Computed values

crystal, symmetry, method, crystal density [g/cc], energy relative to competing phases [meV atom⁻¹], E_coh [eV per atom], D(E_F) [per eV per atom]
NbTaAg2Te5, "P-1, #2", r²SCAN+rVV10, 8.07, 46, 4.08, 0.19